Computed values

When a C atom (bonded to H, O and 2 C) of intact adsorbed AlMe2(OiPr) on α-cristobalite SiO2(101) with 2.4 OSiMe3 and 2.4 OH per nm² (coverage 0.61 per nm²) is calculated with HSE06 ΔSCF on r2SCAN+rVV10 geometries (remark: not checked against measurements; one of several forms of this termination), the ΔBE(C 1s) vs. C bonded to H, O and 2 C in AlMe2(OiPr)(g) is -1.54 eV.

When an O atom (neighbours Ga at 1.85 Å (which has 3 O), Ga at 1.89 Å (4 O), In at 2.16 Å (5 O); 3.09 Å from the defect) at an O vacancy (charge +1; the missing O was bonded to 1 In, 1 Ga and 2 Zn; nearest metals Ga at 1.9 Å, Zn at 2.2 Å, Zn at 2.3 Å, In at 2.4 Å and Zn at 3.3 Å) in a-InGaZnO₄ is calculated with DFT-r2SCAN (remark: a learned potential made the glass; it may ionize in a larger cell; this form is never the stable one in HSE06), the integrated s spin density within the atom's PAW sphere is 0.007 electrons and the p contribution to the atom's net spin in its projector augmented-wave (PAW) sphere is 0.042 electrons.

We ran PBEsol ΔSCF on r2SCAN+rVV10 geometries on a surface Ru atom (bonded to 9 Ru, and to C of the adsorbate; level with the adsorbate-free surface's top heavy atom; one of 4 alike) beside reacted Cr(CO)6 (split into C4CrO4 (on Ru) and 2 × CO (on Ru)) on uncovered (0001) face of ruthenium (at a coverage of 0.99/nm²) (remark: its lab check passed, but had no case like this; other products may be lower) and found that its Fermi-referenced Ru 3d5/2 XPS binding energy calibrated to a single measured peak is 279.63 eV and its Ru 3d5/2 CLS relative to the substrate component is -0.36 eV.

When a surface Hf atom (bonded to 6 O, and to O of the adsorbate; 1.7 Å below the adsorbate-free surface's top heavy atom) beside the adsorbed product of the step O-HfCl3* + H2O → O-HfCl2(OH)* + HCl (earlier: HfCl4 binds at O-H and loses Cl as HCl) on hydroxylated monoclinic HfO₂(1̄11) surface (2.3 terminal OH/nm², 2.3 bridging OH/nm²) (at a coverage of 0.76/nm²) is calculated with HSE06 ΔSCF on r2SCAN+rVV10 geometries (remark: its lab check passed, but had no case like this; the product may have lower forms; less sure for a transition metal in a compound), the Hf 4f7/2 CLS relative to the substrate component is 0.09 eV.

When C on Si's site next to Te on Si's site in diamond cubic Si (space group Fd-3m) (charge 0, C3v symmetry) is calculated with HSE06 at r2SCAN's lattice, the mean bond length d_C–Si from the defect C to its 3 nearest Si atoms (64-atom host supercell, 1×1×1 k-mesh) is 1.875 Å.

We ran r2SCAN+rVV10//rev-vdW-DF2 on the splitting of surface-bound Si₂H₆ into 2 surface-bound SiH₃ fragments on molybdenum(110) with a pre-existing chlorine coverage of 8.9 atoms per nm² (supercell area of 1.12 nm²) (remark: the same calculation in rev-vdW-DF2 missed its lab check on clean surfaces' barriers; the layer rearranges into a higher form than its reference, and a lower one may exist; only an estimate, as no saddle converged) and found that its transition-state energy relative to the separately adsorbed products is 1.01 eV and its saddle-point energy with respect to the gaseous reactant is 0.86 eV.

We ran HSE06 ΔSCF on r2SCAN geometries on a vacancy of Si in β-Si3N4 (space group P63/m) (charge -4, atom: N with 2 Si at 1.58 to 1.59 Å, 1.6 Å from the defect) (remark: such values missed their lab check) and found that its N 1s binding energy shift with respect to the corresponding site in the pristine bulk is -4.77 eV and its ΔEB(N 1s) relative to the perfect-crystal N site average is -5.07 eV.

When the band of the O-H stretch of hydrogen-bonded OH bonded to two Al (one mode per cell) at the reacting site before the step O-H* + Hf(OMe)4 → O-Hf(OMe)3* + MeOH on hydroxylated α-Al₂O₃(0001) surface with 15.3 bridging OH groups per nm² (1.4 nm² surface cell) is calculated with DFT-PBEsol (remark: such values missed their lab check in r2SCAN+rVV10), the harmonic vibrational frequency is 3403 1/cm.